lanthanum dititanate (P21, no. 4), temperature: 300 by HSE06 hybrid DFT → κ_ph at room temperature along the most thermally conductive direction, from the BTE at the HSE06 level 2.32 W m-1 K-1, isotopically pure mean κ_L at room temperature (HSE06, BTE) 1.82 W m-1 K-1, four-phonon scattering fraction for heat-carrying phonons at room temperature (BTE, HSE06) 10.1 %, phonon mean free path at 50% cumulative lattice thermal conductivity at room temperature (BTE, HSE06) 8.3 nm, aa component of the lattice thermal conductivity tensor at room temperature (phonon Boltzmann equation, DFT-HSE06) 2.32 W m-1 K-1, κ_L along b at room temperature (BTE, HSE06) 2.08 W m-1 K-1